{"compound": "ZrSn2SiO8", "space_group": "P3m1, trigonal", "method": "rigid-ion Morse (force field)", "remark": "without LO-TO splitting", "top optical phonon [cm-1]": 1074}
{"compound": "Lu4Ti3O12", "space_group": "R-3, rhombohedral", "system": "at 16 GPa", "method": "r2SCAN", "lattice constant a [Å]": 5.302, "lattice constant c [Å]": 24.00, "density [g/cm³]": 8.829, "mean distance to the nearest neighbour [Å]": 1.952, "shortest distance from O to its first shell of neighbours [Å]": 1.875, "longest distance from O to its first shell of neighbours [Å]": 2.183}
{"compound": "diamond cubic Sn", "method": "WC", "remark": "doubtful", "density of states within about 0.2 eV of the Fermi level [states/eV per atom]": 0.072}
{"compound": "ScB5P", "space_group": "P4mm, tetragonal", "method": "PBE", "volume [Å³/atom]": 12}